Calculations on AlCl3 adsorbed on Rh(100) with RPBE//rev-vdW-DF2 (remark: the same calculation in rev-vdW-DF2 missed its lab check on binding energies) yield a ΔG<sub>ads</sub> (harmonic approximation, 200 °C, 10 Pa) of 0.05 eV, a ΔG<sub>ads</sub> (harmonic approximation, 300 °C, 10 Pa) of 0.30 eV and a ΔG<sub>ads</sub> (harmonic approximation, 400 °C, 10 Pa) of 0.55 eV.